DFT results

crystal	symmetry	case	functional	result
Rh2AuAg	P2/m	on the lattice of Pt2AuAg	PBEsol	mean nearest-neighbour (NN) spacing 2.784 Å; ⟨d⟩ from the Rh site to its 12 NNs 2.813 Å
LiNiO<sub>6</sub>Br	P312, #149	same cell size and shape as LiNiO<sub>6</sub>I	PBE	mean nearest-neighbour (NN) spacing 1.902 Å
BiCl3	-	sheet	PBEsol	mean nearest-neighbour (NN) spacing 2.720 Å; thickness between the outermost atoms 3.109 Å; unit-cell parameter a 6.998 Å; ⟨d⟩ from the Cl site to its 2 NNs 2.720 Å
ordered In<sub>0.75</sub>Ga<sub>0.25</sub>Se<sub>0.625</sub>S<sub>0.375</sub>	P3m1, #156	+3% [1-100] uniaxial strain, lateral dimensions fixed	PBE+D3(BJ)	mean nearest-neighbour (NN) spacing 2.581 Å; shortest Ga nearest-neighbour distance 2.533 Å; d<sub>max</sub> from Ga to its first coordination shell 2.638 Å
Pb2TiSnO6	P4/mmm	on the lattice of Ca2TiSnO6	PBE	mean nearest-neighbour (NN) spacing 2.120 Å; ⟨d⟩ from the Pb site to its 12 NNs 2.812 Å
Rb4Au6S5	P31m	on the lattice of Cs4Au6S5	PBEsol	mean nearest-neighbour (NN) spacing 2.611 Å; mean first-shell distance ⟨R⟩ for the Rb site 3.850 Å
ordered Ge<sub>0.125</sub>Si<sub>0.875</sub>	Pmm2, #25	[100], [010] shear strain component = +3%	PBEsol	mean nearest-neighbour (NN) spacing 2.356 Å; shortest Si nearest-neighbour distance 2.348 Å; d<sub>max</sub> from Si to its first coordination shell 2.396 Å
Sn4S5Se3	-	sheet, +2.4% biaxial strain in its plane	PBEsol	mean nearest-neighbour (NN) spacing 2.623 Å; thickness between the outermost atoms 3.298 Å; shortest Sn nearest-neighbour distance 2.584 Å; d<sub>max</sub> from Sn to its first coordination shell 2.725 Å